crystal & symmetry & case & functional & result & measured \\
\hline
titania & Pn-3m, No. 224 & - & r2SCAN meta-GGA & density 3.55 g/cm³; energy above competing phases 222 meV/atom; cohesive energy 6.56 eV/atom & TiO2 (phase not stated): cohesive energy 435 kcal/mol; TiO2 (rutile, P42/mnm): density 4.17 g/cm³ (given as specific gravity) \\
CeNi & Fd-3m, No. 227 & nonmagnetic calculation & r2SCAN meta-GGA & volume 19.0 Å³ per atom & - \\
indium manganite & P6$_{3}$cm, No. 185 & - & r2SCAN meta-GGA & gain of a spin spiral over the lowest collinear order 0.0 meV per magnetic atom; twist of the spin spiral 0 ° per nm; angle from collinear of the spiral's nearest spins that turn 0.00 ° & - \\
MnCu4Sn & F-43m & double counting: fixed, bands: r2scan, kelvin: 600 & r2SCAN+DMFT at 600 K with a fixed double counting & magnetic ions' share of the states at the poorer edge of the gap by DMFT, taken as 0 if there is no gap or a wide band sets it 0.00 %; mean lasting moment of the Mn atoms by DMFT 3.78 μB & - \\
BaBiCuF$_{7}$ & P2$_{1}$/c, No. 14 & - & r2SCAN meta-GGA & calculated band gap 1.81 eV & - \\
In2HfGeTe6 & C2 & - & r2SCAN+rVV10 & net magnetic moment 0.00 μB per atom & - \\
Fr$_{2}$PtSb$_{2}$ & Cmcm, No. 63 & - & r2SCAN+rVV10 & bulk modulus 19 GPa & - \\
SrLaFe2HO5 & P4/mmm & - & derived from the RPA on the spins' coupling (on r2SCAN+U's orbitals) & lead of the best antiparallel order over parallel spins by the RPA 315 meV per magnetic atom & - \\